Calculated properties

At the r2SCAN+D3 level, Sr3V2O8 (R-3m) shows a net magnetization of 0.0 Bohr magnetons per atom.
At the GGA-PBE level, orthorhombic Bi2SiO5 (#36) shows a net magnetization of 0.0 Bohr magnetons per atom.
At the GGA-PBE level, LaFeGe3 (I4mm) shows a net magnetization of 0.0 Bohr magnetons per atom.
According to r²SCAN, orthorhombic TiMn2Pt3Sb3 (#38) has a net magnetization of 0.0 Bohr magnetons per atom.
According to r²SCAN, tetragonal Ni7Be3Zn2 (#123) has a net magnetization of 0.0 Bohr magnetons per atom.
At the HSEsol level, Cs5PtCl3 (P-62m) shows a net magnetization of 0.0 Bohr magnetons per atom.
At the r²SCAN level, hexagonal Lu3PdAg2Al3 (#189) shows a net magnetization of 0.0 Bohr magnetons per atom.
At the r²SCAN level, monoclinic Gd5O4(SeO3)2Br3 (#12) (remark: the magnetic order is undecided) shows a net magnetization of 0.0 Bohr magnetons per atom.